DFT results

According to r2SCAN, Hf4Al2SiGe3 (Cm) has a mean distance from Si to its 9 nearest neighbours of 2.696 Å and a mean distance from Ge to its 9 nearest neighbours of 2.721 Å.
According to r2SCAN, Ti4SiGe3 (Cm) has a mean distance from Si to its 9 nearest neighbours of 2.624 Å and a mean distance from Ge to its 9 nearest neighbours of 2.638 Å.